Calculated properties

Co3Mo in R-3m, rhombohedral was studied in r2SCAN, where its net moment equals 0.39 μB per atom.
Within HSE06, RbRuO2 in C2/c (at 1.5 GPa) is found to have a net moment of 0.25 μB per atom.